{"formula": "monoclinic Ga2Cu2SeTe3", "sg": "C2, no. 5", "xc": "HSE06", "cell volume per atom [A^3/atom]": 26}
{"formula": "orthorhombic Zn2Pd4TiTa", "sg": "Cmmm, no. 65", "xc": "HSE06", "cell volume per atom [A^3/atom]": 15}